Crystal, Symmetry, System, Method, Result
aluminum fluoride, -, "F PKA, α-AlF3 structure, bonded to 2 Al, 176-atom cell at 0 K, kicked along [-0.74 -0.26 1 0.58], 97° from pointing at a bonded neighbour, on a line that passes 0.1 Å from the F atom 2.9 Å ahead, one trajectory after a recoil of 24.8 eV", r2SCAN molecular dynamics, PKA displacement magnitude Δr(t = 339.97 fs) 2.84 Å
WSe2, -, "recoiling W atom, 2H polytype, bonded to 6 Se, 150-atom cell at 0 K, at r2SCAN+rVV10's lattice, kicked about 3° off the line of one of its bonds, towards that neighbour, 3° from pointing at a bonded neighbour, 131° from the c axis, on a line that passes 0.1 Å from the Se atom 2.5 Å ahead, one trajectory after a recoil of 17.2 eV", r2SCAN molecular dynamics, PKA displacement magnitude Δr(t = 10.64 fs) 0.44 Å; PKA displacement magnitude Δr(t = 13.53 fs) 0.55 Å; PKA displacement magnitude Δr(t = 19.99 fs) 0.76 Å; PKA displacement magnitude Δr(t = 30.05 fs) 0.98 Å; PKA displacement magnitude Δr(t = 41.95 fs) 1.13 Å; PKA displacement magnitude Δr(t = 63.19 fs) 1.32 Å
silicon carbide, "P63mc, #186", "Si PKA, 4H polytype, on one of the polytype's inequivalent sites, bonded to 4 C, 192-atom cell at 0 K, kicked about 3° off [0001], 3° from pointing at a bonded neighbour, on a line that passes 0.1 Å from the C atom 1.9 Å ahead, one trajectory after a recoil of 61.6 eV", r2SCAN molecular dynamics, PKA displacement magnitude Δr(t = 414.27 fs) 1.59 Å; PKA displacement magnitude Δr(t = 621.47 fs) 1.79 Å
InGaZnO4, -, "recoiling O atom, layered, Ga/Zn-ordered structure, axes b < a < c, bonded to 3 In and 1 Zn, 182-atom cell at 0 K, kicked about 3° off [100], 60° from pointing at a bonded neighbour, on a line that passes 0.9 Å from the In atom 3.9 Å ahead, one trajectory after a recoil of 14.3 eV", r2SCAN molecular dynamics, PKA displacement magnitude Δr(t = 28.7 fs) 2.73 Å; PKA displacement magnitude Δr(t = 42.06 fs) 3.26 Å; PKA displacement magnitude Δr(t = 61.83 fs) 3.68 Å; PKA displacement magnitude Δr(t = 95.12 fs) 4.25 Å; PKA displacement magnitude Δr(t = 140.12 fs) 4.00 Å; PKA displacement magnitude Δr(t = 207.62 fs) 3.84 Å